When N trapped at a vacancy of Ti in TiSi2 (Cmcm) (N next to 3 Si and 1 Ti) is calculated with r2SCAN, the vibrational energy ħω of N in the fixed host (lowest of three modes) is 53 meV, the vibrational energy ħω of N in the fixed host (middle of three modes) is 82 meV and the vibrational energy ħω of N in the fixed host (highest of three modes) is 90 meV.
When a Si-for-Hf substitution paired with the O vacancy in o-HfO2 (Pca21, #29) (charge -3, spin 1/2, on the O site with 3 Hf at a mean 2.10 Å, about C1 symmetry, nucleus: Hf with 6 O at 2.08 to 2.76 Å and 1 Si at 2.59 Å, 2.59 Å from the atom with the most spin) is calculated with DD-PBE0 on HSE06 geometries (remark: hardly checked against measurements for such a metal; the electron may be partly the host's own; the orbital term is left out, and may be large; the isotropic part lacks core polarization), the isotropic ¹⁷⁷Hf hyperfine coupling a is -33.0 MHz and the axial ¹⁷⁷Hf hyperfine coupling b (A∥ = a + 2b) is -5.39 MHz.